First-principles data

HSE06 predicts that a vacancy–H defect pair (V_Si–Hᵢ) in β-SiC (3C polytype, charge -1, spin 1, about C3v symmetry, nucleus: C with 4 Si at 1.88 to 1.91 Å, 2.97 Å from the atom with the most spin, mean of 6 alike) has a ¹³C hyperfine A-tensor eigenvalue closest to zero of 5.07 MHz, a principal ¹³C hyperfine coupling constant of intermediate magnitude of 5.11 MHz, a largest-magnitude principal component of the carbon-13 HFC tensor of 10.4 MHz and a core-polarization correction to the ¹³C Fermi-contact hyperfine coupling of -1.72 MHz. HSE06 predicts that Ti on C's site in C (Fd-3m) (charge -1, spin 1/2, about D2d symmetry, nucleus: C with 4 C at 1.53 to 1.55 Å, 4.37 Å from the atom with the most spin, mean of 8 alike) has a ¹³C hyperfine A-tensor eigenvalue closest to zero of 2.50 MHz, a principal ¹³C hyperfine coupling constant of intermediate magnitude of 2.57 MHz, a largest-magnitude principal component of the carbon-13 HFC tensor of 3.23 MHz and a core-polarization correction to the ¹³C Fermi-contact hyperfine coupling of 0.04 MHz. HSE06 gives Au on Si's site next to interstitial C in diamond cubic Si (Fd-3m) (charge -2, spin 1/2, about Cs symmetry, nucleus: C with 3 Si at 1.81 to 1.86 Å, part of the defect and with the most spin) a ¹³C hyperfine A-tensor eigenvalue closest to zero of 6.83 MHz, a principal ¹³C hyperfine coupling constant of intermediate magnitude of 8.17 MHz, a largest-magnitude principal component of the carbon-13 HFC tensor of 141 MHz and a core-polarization correction to the ¹³C Fermi-contact hyperfine coupling of -53.1 MHz. HSE06 gives C on Si's site next to interstitial H in α-quartz SiO2 (P3221) (charge 0, spin 1/2, about C1 symmetry, nucleus: C with 3 O at 1.33 to 1.38 Å, part of the defect and with the most spin) (remark: this charge is never the stable one) a ¹³C hyperfine A-tensor eigenvalue closest to zero of 407 MHz, a principal ¹³C hyperfine coupling constant of intermediate magnitude of 407 MHz, a largest-magnitude principal component of the carbon-13 HFC tensor of 620 MHz and a core-polarization correction to the ¹³C Fermi-contact hyperfine coupling of -72.0 MHz. HSE06 gives C on O's site next to C on O's site in monoclinic HfO2 (P21/c) (charge -1, spin 1/2, on the O site with 4 Hf at a mean 2.20 Å and the O site with 3 Hf at a mean 2.08 Å, about C1 symmetry, nucleus: C with 1 C at 1.47 Å and 4 Hf at 2.12 to 2.35 Å, part of the defect, 1.47 Å from the atom with the most spin) a ¹³C hyperfine A-tensor eigenvalue closest to zero of -18.6 MHz, a principal ¹³C hyperfine coupling constant of intermediate magnitude of -19.9 MHz, a largest-magnitude principal component of the carbon-13 HFC tensor of 32.8 MHz and a core-polarization correction to the ¹³C Fermi-contact hyperfine coupling of -18.6 MHz.